Simulation summary

- cubic K2MnF6: HSE06 hybrid DFT calculated bandgap 5.77 eV
- Li4Cr3Sn2V3O16 in P1, triclinic: HSE06 hybrid DFT calculated bandgap 2.12 eV
- Y20Ge12C in P2/m, monoclinic: r2SCAN meta-GGA calculated bandgap 0.00 eV
- Na3InCr2Se6 in C2/m, monoclinic: HSE06 hybrid DFT calculated bandgap 1.84 eV
- CoPd2Cu in P4/mmm, tetragonal: HSE06 hybrid DFT calculated bandgap 0.00 eV
- TlLaZnSe3 in Cmcm, orthorhombic: r2SCAN+rVV10 calculated bandgap 2.13 eV
- K2Li2ThSe4 in C2/m, monoclinic: HSE06 hybrid DFT calculated bandgap 2.94 eV
- Rb3PbF7 in Cm, monoclinic: HSE06 hybrid DFT calculated bandgap 4.95 eV
- Zn2IrBr8 in C2/m, monoclinic: HSE06 hybrid DFT calculated bandgap 1.06 eV
- Li3AgNp2S6 in C2/m, monoclinic: HSE06 hybrid DFT calculated bandgap 1.35 eV
- Na5SrNbP4 in Cc: HSE06 hybrid DFT calculated bandgap 1.91 eV
- CsCaPmBr6 in P-31c, trigonal: HSE06 hybrid DFT (remark: 4f levels left out) calculated bandgap 5.73 eV